First-principles data

- adatom of Se on the Se face on free-standing monolayer MoSSe (Janus 2H): rev-vdW-DF2 (remark: not checked against measurements) formation energy in the neutral charge state (μ_Se from bulk Se) 1.34 eV
- beta-Ga$_2$O$_3$, gallium-site vacancy, charge +1, spin 1, on the Ga site with 4 O at a mean 1.84 Å, about C1 symmetry, nucleus: Ga with 6 O at 1.91 to 2.17 Å, 4.48 Å from the atom with the most spin: HSE06 (remark: a lower, rearranged state exists; the state is in doubt; the isotropic part lacks core polarization) A$_{iso}$(⁶⁹Ga) -10.7 MHz, Ga-69 dipolar hyperfine constant A$_{dip}$ (A∥ = A$_{iso}$ + 2A_dip) 0.66 MHz